Calculated properties

amorphous In-Ga-Zn-O (In:Ga:Zn = 4:1:1), O atom (of a hydroxyl; neighbours In at 2.09 Å (which has 5 O), In at 2.28 Å (6 O), In at 2.41 Å (6 O); H at 0.972 Å; 0.97 Å from the defect) at interstitial H (charge +1; as a hydroxyl; nearest metals In at 2.5 Å, In at 2.5 Å, In at 2.8 Å, In at 3.0 Å and In at 3.3 Å) by LAK on r2SCAN geometries (remark: such values missed their lab check; a learned potential made the glass) -> ¹⁷O C_Q -5.80 MHz, η (EFG) 0.48
amorphous In-Ga-Zn-O (In:Ga:Zn = 1:2:1), O atom (bonded to 1 In and 2 Ga; to 1 In, 2 Ga and 1 Zn without the defect; 2.33 Å from the defect) at an O vacancy (charge 0; the missing O was bonded to 1 In and 2 Ga; nearest metals Ga at 1.4 Å, Ga at 1.5 Å, In at 3.3 Å, In at 3.4 Å and Ga at 3.5 Å) by HSE06 on r2SCAN geometries (remark: such values missed their lab check; a learned potential made the glass; includes a lasting rearrangement of the glass) -> ¹⁷O C_Q -3.35 MHz
In-Zn-O in the amorphous phase (In:Zn at. ratio 2:1), O atom (bonded to 3 In and 1 Zn; 3.16 Å from the defect) at an O vacancy (charge +2; the missing O was bonded to 3 In and 1 Zn; nearest metals In at 2.3 Å, In at 2.5 Å, In at 2.6 Å, In at 2.8 Å and Zn at 2.9 Å) by r²SCAN (remark: such values missed their lab check; a learned potential made the glass; includes a lasting rearrangement of the glass) -> ¹⁷O C_Q 1.99 MHz, η (EFG) 0.88
amorphous In-Ga-Zn-O (In:Ga:Zn = 1:3:2), O atom (neighbours Ga at 1.87 Å (which has 4 O), Ga at 2.05 Å (3 O), In at 2.23 Å (6 O), In at 2.23 Å (6 O); 3.35 Å from the defect) at an O vacancy holding one H (charge -1; as H on metal; the missing O was bonded to 2 Ga and 1 Zn; nearest metals Ga at 1.6 Å, Zn at 1.7 Å, Ga at 1.9 Å, Ga at 2.9 Å and Zn at 3.4 Å) by LAK on r2SCAN geometries (remark: such values missed their lab check; a learned potential made the glass; it may ionize in a larger cell; metals trap two of the electrons, and in HSE06 such forms are almost never as stable as charge +1) -> ¹⁷O C_Q -1.95 MHz, η (EFG) 0.41